First-principles data

Q: What does transition-state theory on r2SCAN+rVV10 give for bis(ethylcyclopentadienyl)ruthenium adsorbed on a full inhibitor layer of aniline (bound by aniline → C6H6N* + H*; 1.4 per nm²) on dried a-SiO2 with strained, exposed Si sites and 1.4 free OH/nm² (1.45 nm² cell, gas at 10 Pa) (remark: not checked against measurements; one patch of a glass that a learned potential made; the slab has a lower form; with estimated vibrations)?
A: The log10 θ_mol,eq (fractional, non-reactive) at 250 °C is -5.9.